DFT results

DFT-LDA gives Ba2SrCa3As6 (R32) a shear modulus (VRH average) of 26.45 GPa, a Hill-averaged Young's modulus of 66.97 GPa, a highest Gamma-point phonon wavenumber of the calculated cell of 234.1 cm^-1, a mixing energy relative to BaCaAs2 and SrCaAs2 in the P-6m2 structure of 6.700 meV per atom, a Poisson's ratio from the Hill-averaged bulk and shear moduli of 0.266 and an aggregate compressional wave velocity VP of 4.284 km/s.
TM predicts that BiSc2O2 (I4/mmm) has a cell volume per atom of 17.0 Å3/atom.
r2SCAN meta-GGA gives BiAgO2 (P2_1/m) (remark: without LO-TO splitting) a highest optical phonon frequency at Γ of 573 cm^-1.
HSE06 hybrid DFT predicts that L12 MgAg3 has a frequency of the lowest Γ-point optical mode (negative values denote imaginary frequencies) of 98.95 cm^-1.
rVV10 gives Sn2SiGeSe8 (P-1) (remark: doubtful: it relaxed to a cell whose proportions differ from the given one's by over 8%) a theoretical Eg of 0.00 eV.
HSE06 hybrid DFT gives Sn2Si3Ge5 (R3m) an electron effective mass m* of 0.14 m0.
r²SCAN+D3(BJ) predicts that Sn3PtS4Se4 (P3m1) has an a of 7.425 Å, a lattice parameter c of 5.861 Å, a mass density of 5.907 g/cm³ and a mean NN distance of 2.522 Å.
r2SCAN meta-GGA predicts that InZnAu4La (I-4m2) (on the lattice of SrAu4ZnIn) has a density of electronic states g(E) within roughly 0.2 eV on either side of the Fermi level of 0.358 states/eV per atom.